Calculated properties

Within r2SCAN+rVV10 with HSE06 band edges, CsCuO(110) deposited on hexagonal CuAlO<sub>2</sub>(11-20) is found to have a valence band offset E<sub>v</sub>(film) − E<sub>v</sub>(substrate) of 2.33 eV and a conduction band offset E<sub>c</sub>(film) − E<sub>c</sub>(substrate) of 1.02 eV.
Within r2SCAN+rVV10, a LaCuO<sub>2</sub>(01-12)/hexagonal MoTe<sub>2</sub>(0001) stack is found to have a work of separation of 0.40 J/m², a shortest distance across the interface of 3.09 Å and a potential step due to the interface dipole of -0.17 eV.
a-SiO<sub>2</sub> in contact with SiGe was studied in r2SCAN with hybrid band edges, after melting in r2SCAN (remark: this method failed its lab check), where its conduction band offset (insulator relative to the semiconductor) equals 3.474 eV and its valence band offset (hole barrier) equals 5.475 eV.
Within DFT-r2SCAN, Pt5Ga3 on AlGaSb2(110) is found to have an interfacial energy σ of -0.26 J/m².